Calculated properties

r2SCAN+rVV10 gives Y$_{6}$Ge$_{2}$SiTe$_{3}$ (C2/m, no. 12) an E$_{form}$ of -1.39 eV atom⁻¹.

r2SCAN meta-GGA gives Y$_{3}$Zr$_{2}$NbN$_{6}$ (C2/m, no. 12) an E$_{form}$ of -1.83 eV atom⁻¹.

r2SCAN meta-GGA predicts that Mg$_{2}$Pd$_{8}$As (P4/mmm, no. 123) has an absorptive part ε$_{2}$ of the interband dielectric function averaged from 800 to 2500 nm of 33.

r2SCAN+rVV10 predicts that Cs$_{2}$PoSe (Pnma, no. 62) has an energy above the convex hull of 0.0 meV atom⁻¹, an atomization energy per atom of 2.79 eV atom⁻¹, a D$_{calc}$ of 5.29 g/cm^3 and a DFT+SOC formation energy of -1.092 eV atom⁻¹.

r2SCAN meta-GGA predicts that SnP4O12 (C2/c) has a principal EFG component V$_{zz}$ at the Sn site of -7.65 ×10²¹ V/m² and a quadrupole asymmetry parameter for tin of 0.06.

r2SCAN meta-GGA predicts that Ca$_{3}$Pd$_{9}$GeB$_{2}$ (P$\bar{3}$m1, no. 164) has a reflectivity for light of wavelength 450 nm of 51 %, a reflectivity for light of wavelength 550 nm of 53 %, a reflectivity for light of wavelength 633 nm of 53 % and a reflectivity for light of wavelength 650 nm of 52 %.

r2SCAN meta-GGA gives Na4Au2BiSb (Amm2) a non-SOC r2SCAN band gap of 0.55 eV.

r2SCAN meta-GGA predicts that Ta$_{5}$CrFe$_{4}$ (P4/mmm, no. 123) has a saturation magnetic polarisation J$_{s}$ of 0.25 T and a spin polarization P at the Fermi energy of 62 %.